crystal	system	theory	remark	energy referenced to hydrogen adsorbed on the surface [eV]
subsurface hydrogen occupying an interstitial position in Mo(110)	hydrogen overlayer of 10.7 atoms/nm² (6 per cell), most loosely bound atom at its most stable interstitial site within a depth of 2.15 Å, others left adsorbed	RPBE on rescaled rev-vdW-DF2 geometries	the same calculation in rev-vdW-DF2 missed its lab check on pure metals	1.04